Compound, Space group, Case, Functional, Remark, Interstitial H–vacancy binding energy without zero-point correction (positive = attractive) [eV], "Vacancy trap binding energy for the hydrogen interstitial (attraction positive, r2SCAN ZPVE included) [eV]"
Mo3Al, Pm-3n, "H trapped at a vacancy of Al, H next to 3 Mo", r2SCAN+rVV10 on rescaled r2SCAN geometries, not checked against measurements, 0.95, 1.00
palladium, "Fm3̄m, No. 225", "H–vacancy complex, H coordinated by 3 Pd", RPBE on rescaled r2SCAN geometries, "run without spin, though r2SCAN would give the crystal moments", 0.19, 0.07
HfC, Fm-3m, "H trapped at a vacancy of C, H next to 6 Hf", PBEsol on rescaled r2SCAN geometries, not checked against measurements, 1.67, 1.84
Mo2C, Pbcn, "H trapped at a vacancy of Mo, H next to 3 Mo and 1 C", PBEsol on rescaled r2SCAN geometries, not checked against measurements, 0.29, 0.24
tantalum carbide, "Fm3̄m, No. 225", "H bound to the C vacancy, H coordinated by 6 Ta", r2SCAN+rVV10 on rescaled r2SCAN geometries, not checked against measurements, 2.03, 2.22
IrSi, Pnma, "H trapped at a vacancy of Si, H next to 2 Ir", RPBE on rescaled r2SCAN geometries, not checked against measurements, 1.06, 1.01
ruthenium aluminide, "Pm3̄m, No. 221", "H bound to the Al vacancy, H coordinated by 1 Ru and 1 Al, one Ru atom displaced from its own site onto the Al sublattice", r2SCAN+rVV10 on rescaled r2SCAN geometries, "not checked against measurements; the lone vacancy reconstructs, with one Ru atom moved from its own site to a site of Al", 0.59, 0.65
titanium disilicide, "Fddd, No. 70", "H bound to the Si vacancy, H with 1 Si and 2 Ti neighbors", RPBE on rescaled r2SCAN geometries, not checked against measurements, 0.72, 0.75
titanium diboride, "P6/mmm, No. 191", "H bound to the Ti vacancy, H coordinated by 1 B", PBEsol on rescaled r2SCAN geometries, not checked against measurements, 1.18, 1.23
osmium, "P6₃/mmc, No. 194", "H–vacancy complex, H coordinated by 3 Os", PBEsol on rescaled r2SCAN geometries, -, 0.94, 0.92
trimolybdenum silicide, "Pm3̄n, No. 223", "H bound to the Mo vacancy, H with 3 Mo and 1 Si neighbors", r2SCAN+rVV10 on rescaled r2SCAN geometries, not checked against measurements, 1.06, 1.12
vanadium aluminum carbide, "P6₃/mmc, No. 194", "H bound to the Al vacancy, H coordinated by 3 V", RPBE on rescaled r2SCAN geometries, not checked against measurements, 1.03, 1.00